Simulation summary

W2Mo2SeTe7 (space group P3m1), [1-100] axis strained uniaxially by +1%
functional: TASK
remark: doubtful
hole mass (harmonic mean over directions): 1.293 m_e

V8CrMo3 (space group C2/m)
functional: PBEsol
volume: 13.4 Å³ per atom

Li2BrI (space group P4/mmm)
functional: r2SCAN0
volume: 23.6 Å³ per atom

Ru6Cd5P (space group Immm)
functional: PBEsol
volume: 15.6 Å³ per atom

TiRuNi3Al3 (space group Amm2), [100] axis strained uniaxially by -0.8%
functional: MS0
density of states within about 0.2 eV of the Fermi level: 0.616 states/eV per atom

TiWPt2Al4 (space group Pmm2), -2% biaxial strain in the (001) plane
functional: PET-MAD-S 1.6 (machine-learned potential)
energy relative to the unstrained cell: 10.96 meV/atom
mean in-plane stress, positive in tension: -6.012 GPa

Hf3Ga2 (space group P4/mbm)
functional: PBEsol
volume: 18.9 Å³ per atom

Fe2MnNiGe8 (space group Immm)
functional: HSE06
density of states within about 0.4 eV of the Fermi level: 0.135 states/eV per atom
spin polarisation near the Fermi level: 41.51 %
largest spin moment on one atom: 2.447 μB